Simulation summary

r²SCAN+rVV10 with HSE06 band edges run on BaSnO3(100) on an As2Te3(100) substrate finished: valence offset (film less substrate) = -1.20 eV, conduction offset (film less substrate) = 0.717 eV
r²SCAN+rVV10 with HSE06 band edges run on Si(110) on a LaGaO3(001) substrate finished: valence offset (film less substrate) = 4.14 eV, conduction offset (film less substrate) = -0.252 eV